First-principles data

gas-phase dissociative electron attachment e⁻ + WCp(CO)2(NO) → WCp(CO)2⁻ + NO by ωB97M-V//ωB97X-D3(BJ) (remark: not checked against measurements; a ground state's spin is unsure) => minimum energy thermochemically required for the reaction at 0 K 2.28 eV
B⁻ + O channel of DEA to gaseous BO by B2GP-PLYP-D3(BJ)//ωB97X-D3(BJ) (remark: not checked against measurements) => minimum energy thermochemically required for the reaction at 0 K 8.09 eV
gas-phase dissociative electron attachment e⁻ + Ti(NMe2) → Ti⁻ + NMe2 by PBE0-D3(BJ)//ωB97X-D3(BJ) (remark: not checked against measurements; a ground state's spin is unsure) => minimum energy thermochemically required for the reaction at 0 K 2.71 eV
the gas-phase dissociative ionization e⁻ + Zn(GeH3)Cl → Zn(GeH3) + Cl⁺ + 2 e⁻ by ωB97M-V//ωB97X-D3(BJ) (remark: not checked against measurements) => minimum energy thermochemically required for the reaction at 0 K 17.53 eV
H2O⁺ + ScCl3 + 2e⁻ fragmentation channel of gas-phase ScCl3(OH2) under electron impact by r²SCAN-D4//ωB97X-D3(BJ) (remark: not checked against measurements) => minimum energy thermochemically required for the reaction at 0 K 13.58 eV
reaction CH2I2(g) + e⁻ → CHI2⁺(g) + H⁻(g) + e⁻ by r²SCAN-D4//ωB97X-D3(BJ) (remark: not checked against measurements) => minimum energy thermochemically required for the reaction at 0 K 10.98 eV
gas-phase dissociative ionization e⁻ + SbH(NHMe)2 → SbH(NHMe)⁺ + NHMe + 2 e⁻ by B2GP-PLYP-D3(BJ)//ωB97X-D3(BJ) (remark: not checked against measurements) => minimum energy thermochemically required for the reaction at 0 K 9.29 eV
the gas-phase dissociative electron attachment e⁻ + 1,3-C4F6 → CF2CFCCF2 + F⁻, parent molecule: hexafluoro-1,3-butadiene by B2GP-PLYP-D3(BJ)//ωB97X-D3(BJ) (remark: not checked against measurements) => minimum energy thermochemically required for the reaction at 0 K 1.22 eV